Calculations on NbCr3C4 [Pm-3m] with SevenNet-0 (machine-learned potential) yield a bulk modulus B of 249 GPa.
Calculations on SrMgPO4F [C2/c] with PBEsol0 yield a bulk modulus B of 101 GPa.